Calculated properties

We ran GGA-PBE on LaMgPd [P-62m] and found that its bulk modulus B is 60 GPa. We ran r²SCAN on Sc$_4$Zr$_3$O$_{12}$ [R3] and found that its bulk modulus B is 199 GPa. We ran GGA-PBE on SmZn$_3$ [R-3m] and found that its bulk modulus B is 68 GPa. When ScNbNi$_2$Si$_2$ [Pmn2$_1$] is calculated with r²SCAN, the bulk modulus B is 178 GPa. When C$_{20}$Sb$_3$O$_2$F$_5$ [P1] is calculated with r2SCAN+rVV10, the bulk modulus B is 75 GPa. When Mg4MnS5 [I4/mmm] is calculated with r²SCAN, the bulk modulus B is 81 GPa. We ran GGA-PBE on TiSiSb [P4/nmm] and found that its bulk modulus B is 110 GPa. We ran r2SCAN+rVV10 on ReOCl$_3$ [C2/m] and found that its bulk modulus B is 34 GPa. When Rb$_2$Ca(CO$_3$)$_2$ [R-3m] is calculated with r²SCAN, the bulk modulus B is 47 GPa. When ScNiGe [Pnma] is calculated with r²SCAN, the bulk modulus B is 133 GPa. We ran r²SCAN on CdNi$_3$S$_4$ [Pm-3n] and found that its bulk modulus B is 113 GPa. When TmIr2B [P6222] is calculated with GGA-PBE, the bulk modulus B is 196 GPa.